Simulation summary

At the r2SCAN ΔSCF on r2SCAN+rVV10 geometries level, a surface Ti atom (bonded to 5 O, and to O of the adsorbate; 0.9 Å below the adsorbate-free surface's top heavy atom; one of 2 alike) beside intact adsorbed W(CO)6 on clean anatase TiO2(101) (adsorbed at an areal density of 0.86/nm²) (remark: its lab check passed, but had no case like this; less sure for a transition metal in a compound) shows an initial-state part of the Ti 2p3/2 shift (relative to the substrate's own line) of -0.32 eV.